Computed values

## Co3Ni3Cu [P63/m], (0001) surface, 10.0 Å film
DFT (r2SCAN) results
net magnetic moment: 1.13 μB per atom